First-principles data

r2SCAN, with independent particles gives Zr3AlN (space group Cmcm) a film's extinction coefficient k at 365 nm of 2.37 and a film's refractive index n at 365 nm of 2.51.
r2SCAN with the gap of HSE06, with independent particles gives monoclinic Ca₂RuIrO₆ (space group #12) a film's extinction coefficient k at 365 nm of 0.54 and a film's refractive index n at 365 nm of 2.16.